Calculated properties

Q: What does optB88-vdW on rev-vdW-DF2 geometries give for an ordered monolayer of the alkyne C6H10 (R-C≡CH → RCC* + ½ H2, R = butyl) on pristine (111) facet of Cu (1-molecule cell, 3.64 molecules/nm²) (remark: not checked against measurements; noisy by about 0.05 eV)?
A: The WF of the uncoated surface is 5.08 eV.

Task: estimate the HSE06 on r2SCAN geometries result for an In atom (bonded to 6 O; 2.96 Å from the defect) at interstitial H (charge +1; as a hydroxyl; nearest metals In at 2.6 Å, In at 2.6 Å, In at 3.0 Å, In at 3.1 Å and In at 3.2 Å) in amorphous oxide with a metal composition of In:Ga:Zn = 10:1:1 (remark: such values missed their lab check, which had only other elements; a learned potential made the glass; includes a lasting rearrangement of the glass).
Answer: C_Q (e²qQ/h) of ¹¹⁵In 232 MHz

Task: estimate the ωB97M-V//ωB97X-D3(BJ) result for the gas-phase dissociation SiCl4(NHMe2)⁻ → SiCl3(NHMe2) + Cl⁻ (remark: not checked against measurements).
Answer: ΔE of dissociation at 0 K 1.40 eV

Q: What does r2SCAN on r2SCAN+rVV10 geometries give for reacted ZnMe2 (split into CH3Zn (on O) and CH3 (on Al)) on clean α-Al2O3(0001) (θ = 0.73 nm⁻²) (remark: other products may be lower)?
A: The adsorbate-induced VL shift vs. the surface before adsorption is 0.72 eV.

Q: What does RPBE + harmonic transition-state theory on rescaled rev-vdW-DF2 geometries and vibrations give for inward H diffusion at Ir(111) (the most weakly bound atom of an adsorbed layer of 10.3 H atoms/nm² (6 per cell), with the others left on the surface, from its most stable site on the surface to that up to 2.15 Å deep, no tunneling) (remark: not checked against measurements; a lower route may have been missed; the saddle leads to a state with another adatom moved)?
A: The log10 k (k in s⁻¹) at 200 °C is -1.7, the log10 k (k in s⁻¹) at 300 °C is 0.9 and the log10 k (k in s⁻¹) at 400 °C is 2.6.

Q: What does vdW-DF2 give for AsH3 adsorbed on Ru(0001)-(2×2)-O with 0.25 ML O in hcp hollows (coverage 0.99 per nm², reacted: split into As (on Ru) and 3 × H (on Ru), 3 As-H bonds opened) (remark: not checked against measurements; other products may be lower)?
A: The reactive adsorption energy from the gas (negative if exothermic) is -1.66 eV.

Task: estimate the optB88-vdW//rev-vdW-DF2 result for N(CH3)3 adsorbed on Mo(110) (remark: the same calculation in rev-vdW-DF2 missed its lab check).
Answer: energy of adsorption (negative = exothermic) -1.24 eV and E_form (ref. CH4(g), NH3(g), H2(g)) 1.37 eV

Q: What does DD-r2SCAN give for an O_i center in monoclinic IGZO (InGaZnO4) (P2/m, No. 10) (cation-ordered phase, lowest-total-energy configuration at each defect charge) (remark: the supercell may bias an open shell's anisotropy; not checked against measurements)?
A: The dE_f/dε_∥ ((001) biaxial strain, tension positive, charge state +1, EF = E_VBM) is 77 meV/% and the rate of change of formation energy with axial tensile strain, stress applied along [100] only, charge +1, electron chemical potential at the valence band maximum is -4 meV/%.

Q: What does r2SCAN on r2SCAN+rVV10 geometries give for a Mg atom (bonded to 4 O of the surface) of the adsorbed product of the step O-H* + O-Mg(C5H5)* → (O)2Mg* + CpH (earlier: MgCp2 binds at O-H and loses Cp as CpH) on a-SiO2 with OH coverage of 4.1 nm⁻² (θ = 0.69 nm⁻²) (remark: one small patch, and a learned potential made the glass; the surface is metastable, as it has a lower form; the product may have lower forms)?
A: The Bader charge on Mg in the ground state is 1.71 e, the Q_Bader of Mg (final state, incl. core-hole charge) is 2.33 e and the gain in QTAIM electron population of the adsorbate due to the core hole (exaggerates the charge transfer) is 0.38.

Q: What does r2SCAN+rVV10 give for the reaction GeH4(g) → GeH3* + H* (dissociative adsorption) at the two atoms of one dimer (bare Si and bare Si) on clean Si0.25Ge0.75(001)-2×1 (2.51 nm² cell) (remark: one random arrangement of the alloy)?
A: The zero-point vibrational contribution to the activation energy out of the adsorbed precursor state is -0.03 eV, the ZPE(TS) − ZPE(separated reactants) is 0.00 eV, the zero-point energy correction to the adsorption energy before reaction is 0.02 eV and the ZPE contribution to the overall reaction energy, from the separated reactants to the product is 0.05 eV.

Q: What does r2SCAN+rVV10 give for the reaction Ta(NMe2)5 → Ta(NMe2)4* + NMe2* (Ta(NMe2)5 = pentakis(dimethylamido)tantalum) at a full inhibitor layer of acetylacetone (enol) (bound by Hacac → C5H7O2* + ½ H2; 2.7 per nm²) on clean (110) surface of tungsten (1.48 nm² periodic slab model) (remark: not checked against measurements; from a constrained structure, not a true saddle)?
A: The ΔETS (vs. separated reactants) is 4.22 eV, the activation barrier from the adsorbed state is 5.05 eV and the TS energy on the inhibited surface relative to that on the uninhibited surface, each at its best site is 6.77 eV.

Task: estimate the r2SCAN+rVV10 result for a shorted capacitor of polar (Pca21) Hf0.5Zr0.5O2 (001) between Mo(110) electrodes (8 cation planes thick, ordered alloy, bcc Mo strained to fit the film, abrupt single-domain model, polarization counted from cubic fluorite, with 1/2 N added for each outermost cation at its top interface, polarized toward the top interface) (remark: not checked against measurements).
Answer: n-type Schottky barrier shift at the top interface with respect to the stoichiometric case 0.18 eV